We ran PBE0-D3(BJ) on the gas-phase reaction SnEtCl3 → SnEtCl2 + Cl and found that its r(Sn-Cl), leaving ligand, reactant geometry is 2.317 Å, its sum of Wiberg-Mayer bond orders to the leaving ligand is 0.82, its relaxed force constant of the bond that breaks is 225 N/m, its total Bader charge of the departing ligand in the reactant complex is -0.57 e and its electronic bond dissociation energy without fragment relaxation is 379 kJ/mol.

We ran PBE0-D3(BJ) on the gas-phase reaction SnCl4 → SnCl3 + Cl and found that its r(Sn-Cl), leaving ligand, reactant geometry is 2.290 Å, its sum of Wiberg-Mayer bond orders to the leaving ligand is 0.85, its relaxed force constant of the bond that breaks is 251 N/m, its total Bader charge of the departing ligand in the reactant complex is -0.52 e and its electronic bond dissociation energy without fragment relaxation is 350 kJ/mol.